Calculated properties

the alpha-lanthanum carbide (1 1 0) surface (thickness t = 11.2 Å) was studied in PBE, where its average distance from each atom to its closest neighbor equals 1.744 angstrom, its film thickness measured between the outermost atomic centers equals 8.456 angstrom and its shortest interatomic distance equals 1.288 angstrom.

Within PBE+D3(BJ), a sheet of NbW2S6 (space group Cm) (1 layer) is found to have an average distance from each atom to its closest neighbor of 2.415 angstrom, a thickness between the outermost atoms of 3.150 angstrom, an a of 3.222 angstrom and a unit-cell parameter b of 16.75 angstrom.

A (100) film of CoNiCu (about 12 Å thick ({0001} on the underlying hexagonal axes), with Ru for the outermost Co) was studied in PBEsol, where its average distance from each atom to its closest neighbor equals 2.427 angstrom, its thickness between the outermost atoms equals 10.42 angstrom and its first-neighbor distance from a substitutional site to the film's host atoms equals 2.475 angstrom.

Within PBEsol, a (111) surface slab of copper (ca. 8 Å thick, outermost copper exchanged for cobalt) is found to have an average distance from each atom to its closest neighbor of 2.503 angstrom, a thickness between the outermost atoms of 6.155 angstrom and a first-neighbor distance from a substitutional site to the film's host atoms of 2.503 angstrom.

the LaFe₂P₂ (1 0 1) surface (space group #139) (thickness t = 3.6 Å) was studied in PBEsol (remark: doubtful), where its average distance from each atom to its closest neighbor equals 2.320 angstrom, its film thickness measured between the outermost atomic centers equals 2.489 angstrom and its shortest interatomic distance equals 2.158 angstrom.

the TiCrSi₂ (1 0 0) surface (space group #44) (thickness t = 4.4 Å) was studied in PBEsol (remark: doubtful), where its average distance from each atom to its closest neighbor equals 2.375 angstrom, its film thickness measured between the outermost atomic centers equals 3.175 angstrom and its shortest interatomic distance equals 2.031 angstrom.

Within PBEsol, the LaCu₂Sn₂ (1 0 0) surface (space group #129) (thickness t = 4.5 Å) is found to have an average distance from each atom to its closest neighbor of 2.678 angstrom, a film thickness measured between the outermost atomic centers of 3.074 angstrom and a shortest interatomic distance of 2.606 angstrom.

Within r2SCAN, the B1 tantalum(IV) carbide (0 0 1) surface (thickness t = 8.9 Å) is found to have an average distance from each atom to its closest neighbor of 2.129 angstrom, a film thickness measured between the outermost atomic centers of 6.798 angstrom and a shortest interatomic distance of 2.034 angstrom.

the In₂GaAs₃ (112̄0) surface (space group #156) (thickness t = 8.4 Å) was studied in PBEsol, where its average distance from each atom to its closest neighbor equals 2.534 angstrom, its film thickness measured between the outermost atomic centers equals 7.078 angstrom and its shortest interatomic distance equals 2.444 angstrom.

Within r2SCAN, the aluminum(III) oxide (112̄0) surface (space group #160) (thickness t = 6.0 Å) is found to have an average distance from each atom to its closest neighbor of 1.772 angstrom, a film thickness measured between the outermost atomic centers of 4.948 angstrom and a shortest interatomic distance of 1.683 angstrom.

A (0001) film of Co (about 12 Å thick, with Ir for the outermost Co) was studied in PBE, where its average distance from each atom to its closest neighbor equals 2.472 angstrom, its thickness between the outermost atoms equals 10.35 angstrom and its first-neighbor distance from a substitutional site to the film's host atoms equals 2.603 angstrom.

Within LDA, the GeSi₂N₄ (0 1 0) surface (space group #11) (thickness t = 4.4 Å) is found to have an average distance from each atom to its closest neighbor of 1.695 angstrom, a film thickness measured between the outermost atomic centers of 3.635 angstrom and a shortest interatomic distance of 1.610 angstrom.

the NbSiC₂ (112̄0) surface (space group #156) (thickness t = 4.8 Å) was studied in PBE, where its average distance from each atom to its closest neighbor equals 1.899 angstrom, its film thickness measured between the outermost atomic centers equals 3.451 angstrom and its shortest interatomic distance equals 1.770 angstrom.

Within PBE, a nanosheet of Pb₂Sn₂S₃O is found to have an average distance from each atom to its closest neighbor of 2.436 angstrom, a thickness between the outermost atoms of 2.901 angstrom, an a of 6.574 angstrom, a unit-cell parameter b of 6.965 angstrom, an average distance d_avg from O to the 4 nearest atoms of 2.677 angstrom and an average distance d_avg from S to the 4 nearest atoms of 2.783 angstrom.

Within PBE, the (11-20) surface of SnPbGe2 (space group R3m) (4.5 Å film) is found to have an average distance from each atom to its closest neighbor of 2.696 angstrom, a film thickness measured between the outermost atomic centers of 2.998 angstrom and a shortest interatomic distance of 2.668 angstrom.

Within PBE, the indium mononitride (1 1 0) surface (space group #216) (thickness t = 7.1 Å) is found to have an average distance from each atom to its closest neighbor of 2.130 angstrom, a film thickness measured between the outermost atomic centers of 5.461 angstrom and a shortest interatomic distance of 2.088 angstrom.

A sheet of Pt4S3Se4Te (space group Pm) (2 layers) was studied in PBE+D3(BJ), where its average distance from each atom to its closest neighbor equals 2.463 angstrom, its thickness between the outermost atoms equals 17.32 angstrom and its average layer spacing d_avg equals 9.752 angstrom.

Within PBE+D3(BJ), a nanosheet of tantalum disulphide (space group #166) (number of layers: 2) is found to have an average distance from each atom to its closest neighbor of 2.468 angstrom, a thickness between the outermost atoms of 9.053 angstrom and an average layer spacing d_avg of 5.961 angstrom.

Within PBEsol, the InGaNAs (112̄0) surface (space group #156) (thickness t = 5.6 Å) is found to have an average distance from each atom to its closest neighbor of 2.074 angstrom, a film thickness measured between the outermost atomic centers of 4.572 angstrom and a shortest interatomic distance of 1.846 angstrom.

The (100) surface of RuPdGe2 (space group P21) (4.8 Å film) was studied in PBEsol, where its average distance from each atom to its closest neighbor equals 2.472 angstrom, its film thickness measured between the outermost atomic centers equals 2.984 angstrom and its shortest interatomic distance equals 2.464 angstrom.

the HfZrCu (1 0 0) surface (space group #107) (thickness t = 9.5 Å) was studied in PBEsol, where its average distance from each atom to its closest neighbor equals 2.749 angstrom, its film thickness measured between the outermost atomic centers equals 7.694 angstrom and its shortest interatomic distance equals 2.708 angstrom.

the hexagonal zinc monoselenide (101̄0) surface (thickness t = 7.0 Å) was studied in PBE, where its average distance from each atom to its closest neighbor equals 2.403 angstrom, its film thickness measured between the outermost atomic centers equals 5.109 angstrom and its shortest interatomic distance equals 2.359 angstrom.

the TiIrSi₂ (0 1 0) surface (space group #26) (thickness t = 9.3 Å) was studied in PBE, where its average distance from each atom to its closest neighbor equals 2.409 angstrom, its film thickness measured between the outermost atomic centers equals 8.833 angstrom and its shortest interatomic distance equals 2.323 angstrom.

A nanosheet of HfVS₄ (space group #10) (1-layer slab) was studied in PBE+D3(BJ), where its average distance from each atom to its closest neighbor equals 2.423 angstrom, its thickness between the outermost atoms equals 2.984 angstrom, its a equals 3.424 angstrom and its unit-cell parameter b equals 5.943 angstrom.

A (110) surface slab of cobalt monoaluminide (ca. 8 Å thick, outermost aluminum exchanged for titanium) was studied in PBEsol, where its average distance from each atom to its closest neighbor equals 2.427 angstrom, its thickness between the outermost atoms equals 6.267 angstrom and its first-neighbor distance from a substitutional site to the film's host atoms equals 2.461 angstrom.

Within PBEsol, the Ca₂SbCl (112̄0) surface (space group #156) (thickness t = 9.2 Å) is found to have an average distance from each atom to its closest neighbor of 2.814 angstrom, a film thickness measured between the outermost atomic centers of 7.297 angstrom and a shortest interatomic distance of 2.678 angstrom.

the In₃AlGaAs₅ (0 1 0) surface (space group #8) (thickness t = 4.2 Å) was studied in PBEsol, where its average distance from each atom to its closest neighbor equals 2.466 angstrom, its film thickness measured between the outermost atomic centers equals 2.991 angstrom and its shortest interatomic distance equals 2.395 angstrom.

Within PBE+D3(BJ), a sheet of BiSbSeTe2 (space group R3m) (1 layer) is found to have an average distance from each atom to its closest neighbor of 3.008 angstrom, a thickness between the outermost atoms of 7.184 angstrom and an a of 4.212 angstrom.

The (010) surface of Pb3Se2Te (space group C2/c) (6.6 Å film) was studied in r2SCAN, where its average distance from each atom to its closest neighbor equals 3.038 angstrom, its film thickness measured between the outermost atomic centers equals 4.635 angstrom and its shortest interatomic distance equals 2.994 angstrom.

the Cd₅S₄Se (1 0 0) surface (space group #44) (thickness t = 4.2 Å) was studied in PBEsol, where its average distance from each atom to its closest neighbor equals 2.462 angstrom, its film thickness measured between the outermost atomic centers equals 3.022 angstrom and its shortest interatomic distance equals 2.448 angstrom.

A nanosheet of MoSn₂S₆ (space group #148) (1-layer slab) was studied in rev-vdW-DF2 (remark: doubtful: the cell's symmetry or starting geometry may have kept it from a lower structure), where its average distance from each atom to its closest neighbor equals 2.466 angstrom and its thickness between the outermost atoms equals 2.825 angstrom.

Within r2SCAN, the Zn₅S₂Se₂Te (1 0 0) surface (space group #44) (thickness t = 4.0 Å) is found to have an average distance from each atom to its closest neighbor of 2.328 angstrom, a film thickness measured between the outermost atomic centers of 3.744 angstrom and a shortest interatomic distance of 2.238 angstrom.